Calculated properties

- bare (-111) surface of monoclinic HfO2, surface Hf atom (bonded to 6 O, and to Cl of the adsorbate; 1.3 Å below the adsorbate-free surface's top heavy atom) beside the adsorbed product of the step MoO2Cl2 → MoO2Cl* + Cl*, coverage 0.76 per nm²: HSE06 ΔSCF on r²SCAN+rVV10 geometries (remark: its lab check passed, but had no case like this; the product may have lower forms; less sure for a transition metal in a compound) core-level Hf 4f7/2 binding-energy shift (relative to the substrate's own line) 0.11 eV
- dehydrated a-SiO2 (strained, exposed Si sites, 1.4 free OH nm⁻²), Hf atom (in Cl3Hf; bonded to 3 Cl, and to O of the surface) of the adsorbed product of the step O-H* + HfCl4 → O-HfCl3* + HCl, coverage 0.69 per nm²: r²SCAN ΔSCF on r²SCAN+rVV10 geometries (remark: not checked against measurements; one small patch, and a learned potential made the glass; the surface is metastable, as it has a lower form; the product may have lower forms; less sure for a transition metal in a compound) core-level Hf 4f7/2 binding-energy shift (relative to Hf bonded to 4 Cl in gaseous HfCl4) -0.90 eV, initial-state part of the Hf 4f7/2 shift (relative to Hf bonded to 4 Cl in gaseous HfCl4) -0.34 eV, final-state (screening) part of the Hf 4f7/2 shift (relative to Hf bonded to 4 Cl in gaseous HfCl4) -0.56 eV